{"compound": "NaLi3PtO4", "space_group": "P1", "system": "Cm order with 38% unlike pairs", "method": "HSE", "remark": "doubtful: it includes the strain energy of another functional's geometry", "ΔE relative to the Cm ordered structure (58% unlike pairs) [meV atom⁻¹]": 6.040}